CCSD(T)//PBE0-D3(BJ) predicts that the gas-phase reaction Mg(NEt2)2 + H2O → Mg(NEt2)(OH) + HNEt2 (remark: not checked against measurements) has a 298 K reaction enthalpy of -53.6 kJ mol⁻¹. HSE06-D3(BJ)//r2SCAN+rVV10 gives MoO2Cl2 adsorbed on a full inhibitor layer of pyridine (bound by pyridine → pyridine*; 2.1 per nm²) on amorphous SiO₂ with 4.1 OH/nm² (1.45 nm² supercell) (remark: not checked against measurements; one patch of a glass that a learned potential made; the slab has a lower form) an E_ads of the molecule (negative = bound) of -1.18 eV. r2SCAN+rVV10 with PBEsol's Born charges and ε∞ gives a (101) superlattice of rutile TiO2 and ZrO2 (2 and 1 cation planes in turn, stress-free, space group P21/c, the ideal rutile cell's axes, single domain at 0 K and fixed strain) (remark: this method missed its lab check; the rutile cell can't hold a distortion that may lower it; undoped rutile TiO2 comes out much too soft) an average static dielectric constant of 109, an out-of-plane static relative permittivity of 94.3, a static relative permittivity along the a axis of 73.7, a b-axis static dielectric constant of 148 and a static relative permittivity along the c axis of 107. LC-ωPBE + transition-state theory with a kT/h prefactor predicts that a gallium dangling bond back-bonded to three nitrogen atoms near the interface of SiO₂ on polar Al₀.₂₅Ga₀.₇₅N faces (0.6 Å into the Al0.25Ga0.75N from interface 1, the metal face, (0001), of Al0.25Ga0.75N against SiO2, total charge 0, reaction: among the atoms of Ga• + HF, a step that breaks O-H and forms O-H) (remark: one path at one site in one model; a more direct path may be much lower; not checked against measurements) has a log10 of the ZPE-corrected reverse rate constant in s⁻¹ at 125 °C of 3.8 and a log10 of the ZPE-corrected reverse rate constant in s⁻¹ at 400 °C of 7.7. PBEsol on r2SCAN geometries predicts that an extra Cd atom in amorphous InGaZnO4 (charge +2, Fermi level at mid-gap, mean over cells' lowest sites) (remark: not checked against measurements; a learned potential made the glass; the glass settled further in some cells) has a solution energy referenced to bulk Cd of -1.96 eV and an E_sol (ref. free Cd atom) of -3.16 eV. r2SCAN with HSE06 band edges predicts that B-site Co (Co_B) in cubic boron nitride (remark: this method missed its lab check on levels) has a ZPL energy for electron capture by the 0 charge state of 3.12 eV, a reorganization energy for electron capture by the q = 0 defect of 0.45 eV, a mean energy of the phonons coupled to electron capture by a center of charge 0 of 133 meV, a S (Huang–Rhys, lower bound) for e⁻ capture at q = 0 of 3.4, a classical ΔEb for nonradiative electron capture at charge 0 of 3.98 eV and a luminescence band width at 300 K for capture of an electron by the defect with charge 0 of 0.58 eV. r2SCAN+rVV10 gives a shorted capacitor of tetragonal (P4mm) PbTiO3 (001) between SrO-ended SrRuO3(001) electrodes (17 cation planes thick, ending in TiO2, at -1% biaxial strain, cubic perovskite SrRuO3 strained to fit the film, abrupt single-domain model, planes counted from the interface that the polarization points away from) (remark: not checked against measurements) a layer-resolved density of states at EF for cation layer 13 of 0.00011 per eV per cation, a layer-resolved density of states at EF for cation layer 14 of 0.00021 per eV per cation, a layer-resolved density of states at EF for cation layer 15 of 0.026 per eV per cation, a layer-resolved density of states at EF for cation layer 16 of 0.0019 per eV per cation and a layer-resolved density of states at EF for cation layer 17 of 0.077 per eV per cation. HSE06 on r2SCAN+rVV10 geometries gives V,N-codoped polar orthorhombic Hf₀.₅Zr₀.₅O₂ (Pca2₁) with V on 12.5% of cation sites and N on 6.25% of anion sites (fully relaxed, one Hf₁₄Zr₁₄V₄O₆₀N₄ SQS, uniform switching through the tetragonal P4_2/nmc structure) (remark: the tetragonal structure is distorted) a theoretical E_gap (at the transition state) of 3.39 eV. transition-state theory on CCSD(T)//PBE0-D3(BJ) gives the gas-phase reaction ZrCl3(NHEt) → ZrHCl3 + HN=CHMe (remark: not checked against measurements; the saddle lies below the separated products) a log10 of the high-pressure-limit rate constant in s⁻¹ at 200 °C of -6.2, a log10 of the high-pressure-limit rate constant in s⁻¹ at 300 °C of -2.4 and a log10 of the high-pressure-limit rate constant in s⁻¹ at 400 °C of -0.1. B3LYP-D4/C-PCM gives the first transition state in the aqueous cleavage of the Si-Si bond of Si(SiH3)2(OH)-SiH3 (a cluster model of silicon) by HF (6 further explicit waters, etchant at 1 mol/L, associative path; at this point: Si-F forms) a Si-Si bond distance (bond to the leaving group) of 2.402 Å, an imag. freq. (abs. value) of 98 cm⁻¹, a Si-F distance (forming bond) of 2.154 Å and an angle θ between the incipient bond and the bond to the leaving group (LG) of 178 °. DFT (r2SCAN) gives the Σ3 (111)[1-10] symmetric tilt grain boundary in fcc Ir (tension normal to the boundary at 0 K, lateral lattice fixed, 12-site bicrystal, minimum width 2.7 Å, boundary spacing 13 Å, 450 eV cutoff) a mean lateral stress (at the highest normal stress, tension positive) of 15.3 GPa and a shear stress on the boundary plane (at the highest normal stress) of 0.0 GPa. r2SCAN+rVV10 predicts that the etch step F2(g) → F (on a further Si and a further Si) + F (on a further Si), with the surface's Si-Si parted (the first reaction of F2 near the C-Si back bond of (*Si)CF3; once the site has reacted with 2 F2; C in place of the reacting Si atom) on Si(100)-(2×1):F with one F per dimer atom (1.18 nm² surface cell) (remark: the saddle may be that of another motion) has a transition-state shift in the cell's outward dipole moment, referenced to the surface before the step of 0.02 e Å and a Hirshfeld charge on the reacting Si atom at the transition state of 0.07 e.